## La<sub>2</sub>Au<sub>3</sub>ZnAl<sub>4</sub> in P-4m2
r²SCAN results
electron occupation of the 5d subshell per lanthanum atom: 2.3
lanthanum 5d band centre (filled states only, Fermi level at zero): -2.18 eV
electron occupation of the 4f subshell per lanthanum atom: 0.1
lanthanum 4f band centre (filled states only, Fermi level at zero): -1.82 eV
electron occupation of the 5d subshell per gold atom: 9.5
gold 5d band centre (filled states only, Fermi level at zero): -5.42 eV